crystal; case; method; remark; result
amorphous SiO2 with 1.4 free OH per nm²; etch step (*O)3Si(OH) + HF(g) + H2O(g) → (*O)2SiF(OH) + *OH + H2O(g) (HF breaking the Si-O back bond, with H2O as the proton's relay), at the Si that starts bonded to O at 1.62, O at 1.63, O at 1.65 and O at 1.66 Å, whose 1.66 Å bond breaks, 1.45 nm² cell; HSE06-D3(BJ)//r²SCAN+rVV10; "one patch of a glass that a learned potential made; one site of one small amorphous model; the surface is metastable, as it has a lower form"; "computed electronic band gap of the thin slab prior to the step, with surface states included 6.90 eV; E_HOMO − E_vac of the slab before reaction -8.95 eV; lowest unoccupied orbital energy of the initial slab on the absolute vacuum scale -2.05 eV; computed thin-slab band gap including surface states at the transition state 6.75 eV"
Si(100)-(2×1) saturated with coadsorbed NH2 and H (one of each per dimer, NH2 in a same-side arrangement along the row); etch step (*Si)2(*SiH)Si(NH2) + HF(g) + H2O(g) → (*Si)2SiF(NH2) + *SiH2 + H2O(g) (HF breaking the Si-Si dimer bond, with H2O as the proton's relay), 1.18 nm² cell; HSE06-D3(BJ)//r²SCAN+rVV10; its k-points omit Γ, so the gap may be too wide; "computed electronic band gap of the thin slab prior to the step, with surface states included 1.96 eV; E_HOMO − E_vac of the slab before reaction -4.84 eV; lowest unoccupied orbital energy of the initial slab on the absolute vacuum scale -2.87 eV; computed thin-slab band gap including surface states at the transition state 2.01 eV; computed gap between the highest occupied and lowest unoccupied levels of the thin slab, surface states included, after the step and loss of any gaseous product 2.05 eV; E_HOMO of the reacted slab (E_vac = 0, any gas product removed) -4.84 eV"
AlN(0001) with 0.75 ML NH2 and 0.25 ML NH3 on the top-layer Al sites; etch step *Al + *NH2 + HI(g) → *Al-I + NH3(g) (HI turning NH2 into NH3), 1.00 nm² cell; HSE06-D3(BJ)//r²SCAN+rVV10; "one edge is a state of the slab's back; other bonds change too; the polar slab has an unscreened field"; "computed gap between the highest occupied and lowest unoccupied levels of the thin slab, surface states included, after the step and loss of any gaseous product 2.38 eV; E_HOMO of the reacted slab (E_vac = 0, any gas product removed) -5.54 eV; slab LUMO energy vs. vacuum after reaction, with any gas-phase product removed -3.16 eV"
amorphous Si3N4 with 4.3 F and 4.3 NH per nm²; etch step (*N)3SiF + COF2(g) → (*N)2SiF2 + *N(COF) (COF2 breaking the Si-N back bond), at the Si that starts bonded to F at 1.58, N at 1.73, N at 1.77 and N at 1.80 Å, whose 1.77 Å bond breaks, 1.16 nm² cell; HSE06-D3(BJ)//r²SCAN+rVV10; "one patch of a glass that a learned potential made; one site of one small amorphous model; the surface is metastable, as it has a lower form"; "computed electronic band gap of the thin slab prior to the step, with surface states included 4.96 eV; E_HOMO − E_vac of the slab before reaction -6.93 eV; lowest unoccupied orbital energy of the initial slab on the absolute vacuum scale -1.96 eV; computed thin-slab band gap including surface states at the transition state 5.09 eV"
clean Si(001)-2×1, with its top layer of P; neutral Sn atom on Si's site, 2.36 nm² cell; HSE06-D3(BJ)//r²SCAN+rVV10; its k-points omit Γ, so the gap may be too wide; "computed gap of the thin slab with its surface states (with Sn in the sixth atomic layer) 1.61 eV; highest occupied level of the slab (with Sn in the sixth atomic layer, relative to vacuum) -6.08 eV; lowest unoccupied level of the slab (with Sn in the sixth atomic layer, relative to vacuum) -4.47 eV; computed gap of the thin slab with its surface states (with Sn in the ninth atomic layer) 1.60 eV; highest occupied level of the slab (with Sn in the ninth atomic layer, relative to vacuum) -6.08 eV; lowest unoccupied level of the slab (with Sn in the ninth atomic layer, relative to vacuum) -4.48 eV"
(2×1) Si0.5Ge0.5(100) with one fluorine atom chemisorbed on each atom of the surface dimers; etch step (*GeF)(*Si)2SiF + HF(g) → (*GeF)(*Si)SiF2 + *SiH (HF breaking the Si-Si back bond), at the Si that starts bonded to F at 1.60, Si at 2.35, Si at 2.36 and Ge at 2.47 Å, whose 2.36 Å bond breaks, 1.22 nm² cell; HSE06-D3(BJ)//r²SCAN+rVV10; "its k-points omit Γ, so the gap may be too wide; one random arrangement of the alloy"; "computed electronic band gap of the thin slab prior to the step, with surface states included 1.82 eV; E_HOMO − E_vac of the slab before reaction -7.38 eV; lowest unoccupied orbital energy of the initial slab on the absolute vacuum scale -5.55 eV; computed thin-slab band gap including surface states at the transition state 1.80 eV; computed thin-slab band gap including surface states with the products adsorbed 1.98 eV"
Si2N2O (amorphous, surface groups per nm²: 1.7 NH2, 3.4 OH, 3.4 NH); "etch step (*NH)(*O)SiF2 + HF(g) + HF(g) → (*O)SiF3···*NH2 + HF(g) (HF adding across the Si-N back bond, with a second HF as the proton's relay; once the site has reacted with 1 HF), at the Si that starts bonded to F at 1.58, F at 1.60, O at 1.62 and N at 1.68 Å, 1.18 nm² cell"; r²SCAN+rVV10; "one patch of a glass that a learned potential made; one site of one small amorphous model; the surface is metastable, as it has a lower form"; "computed electronic band gap of the thin slab prior to the step, with surface states included 4.40 eV; computed thin-slab band gap including surface states at the transition state 4.47 eV"
otherwise clean GaN(11-20); "reaction H2O(g) + CH3* → OH* + CH4(g) (exchange with a surface group; the molecule's H atom bonds to the surface group's C atom, and the rest of the molecule stays on the surface) at a surface Ga atom, a neighbouring N bears H, 1.14 nm² cell"; r²SCAN+rVV10; "its k-points omit Γ, so the gap may be too wide; the saddle covers only part of the step"; computed band gap of the thin slab at the transition state (surface states included) 2.64 eV
clean GaP(001)-2×4 with mixed dimers; reaction As4(g) → As4* (adsorption of a growth species), 2.36 nm² cell; HSE06-D3(BJ)//r²SCAN+rVV10; its k-points omit Γ, so the gap may be too wide; "computed gap of the thin slab with its surface states (before adsorption) 1.93 eV; highest occupied level of the slab (before adsorption, relative to vacuum) -5.05 eV; lowest unoccupied level of the slab (before adsorption, relative to vacuum) -3.12 eV; computed gap of the thin slab with its surface states (with the molecule adsorbed) 1.72 eV; highest occupied level of the slab (with the molecule adsorbed, relative to vacuum) -4.96 eV; lowest unoccupied level of the slab (with the molecule adsorbed, relative to vacuum) -3.24 eV"
H-covered 4H-SiC(000-1); "reaction SiH4(g) + H* → SiH3* + H2(g) (exchange with a surface group; the molecule's Si atom gives one of its own H atoms to the leaving group, and takes the surface's) at a surface C atom, 0.98 nm² cell"; HSE06-D3(BJ)//r²SCAN+rVV10; its k-points omit Γ, so the gap may be too wide; "computed thin-slab band gap with surface states for the starting surface 3.81 eV; E_HOMO − E_vac of the slab before the reaction step -4.56 eV; position of the initial slab's lowest empty electronic state relative to E_vac -0.75 eV; computed E_gap (thin slab, incl. surface states, after reaction, any gas product removed) 3.81 eV; post-reaction HOMO level of the slab relative to E_vac (any gaseous by-product removed) -4.96 eV; energy of the slab's lowest unoccupied state relative to the vacuum level after reaction and removal of any gas-phase product -1.14 eV"
bare (10-10)-oriented wurtzite ZnO surface; etch step CH3Cl(g) → CH3 (on 1 O) + Cl (on 2 Zn) (CH3Cl breaking its C-Cl bond), 1.34 nm² cell; HSE06-D3(BJ)//r²SCAN+rVV10; -; "computed electronic band gap of the thin slab prior to the step, with surface states included 2.51 eV; E_HOMO − E_vac of the slab before reaction -6.72 eV; lowest unoccupied orbital energy of the initial slab on the absolute vacuum scale -4.21 eV; computed thin-slab band gap including surface states at the transition state 2.53 eV; computed thin-slab band gap including surface states with the products adsorbed 2.49 eV"
monolayer h-BN; reaction Hf(NMe2)4 → Hf(NMe2)3* + NMe2* (dissociative adsorption), 1.35 nm² cell; HSE06-D3(BJ)//r²SCAN+rVV10; -; "computed thin-slab band gap with surface states for the starting surface 6.08 eV; E_HOMO − E_vac of the slab before the reaction step -7.00 eV; position of the initial slab's lowest empty electronic state relative to E_vac -0.92 eV"
hydroxylated monoclinic ZrO2(-111), with 4.5 bridging OH per nm²; etch step HF(g) → F (on 1 Zr) + H (on 1 O) (HF splitting its H-F bond, starting over Zr and O), 1.33 nm² cell; HSE06-D3(BJ)//r²SCAN+rVV10; -; "computed electronic band gap of the thin slab prior to the step, with surface states included 5.54 eV; E_HOMO − E_vac of the slab before reaction -7.23 eV; lowest unoccupied orbital energy of the initial slab on the absolute vacuum scale -1.69 eV; computed thin-slab band gap including surface states with the products adsorbed 5.54 eV"
H-covered Ge(110) with one adatom bound to each topmost Ge; etch step (*Ge)(*GeH)2GeH + H2O(g) + H2O(g) → (*GeH)2GeH(OH) + *GeH + H2O(g) (H2O breaking the Ge-Ge back bond, with a second H2O as the proton's relay), 1.36 nm² cell; HSE06-D3(BJ)//r²SCAN+rVV10; its k-points omit Γ, so the gap may be too wide; "computed electronic band gap of the thin slab prior to the step, with surface states included 2.47 eV; E_HOMO − E_vac of the slab before reaction -5.15 eV; lowest unoccupied orbital energy of the initial slab on the absolute vacuum scale -2.68 eV; computed gap between the highest occupied and lowest unoccupied levels of the thin slab, surface states included, after the step and loss of any gaseous product 2.49 eV; E_HOMO of the reacted slab (E_vac = 0, any gas product removed) -5.01 eV; slab LUMO energy vs. vacuum after reaction, with any gas-phase product removed -2.52 eV"
a-Al2O3 with F at an areal density of 7.2 × 10¹⁴ cm⁻²; etch step HCl(g) → Cl (on 1 Al) + H (on 1 O) (HCl splitting its H-Cl bond, starting over Al and O), 1.11 nm² cell; r²SCAN+rVV10; "a surface atom is also pulled from its site; one patch of a glass that a learned potential made; the product has a lower form; the surface is metastable, as it has a lower form"; computed thin-slab band gap including surface states with the products adsorbed 4.61 eV
4H-SiC(000-1) with hydrogen surface termination; neutral Sn atom on Si's site, 0.98 nm² cell; HSE06-D3(BJ)//r²SCAN+rVV10; its k-points omit Γ, so the gap may be too wide; "computed gap of the thin slab with its surface states (with Sn in the second atomic layer) 3.70 eV; highest occupied level of the slab (with Sn in the second atomic layer, relative to vacuum) -4.46 eV; lowest unoccupied level of the slab (with Sn in the second atomic layer, relative to vacuum) -0.76 eV; computed gap of the thin slab with its surface states (with Sn in the fourth atomic layer) 3.70 eV; highest occupied level of the slab (with Sn in the fourth atomic layer, relative to vacuum) -4.48 eV; lowest unoccupied level of the slab (with Sn in the fourth atomic layer, relative to vacuum) -0.78 eV"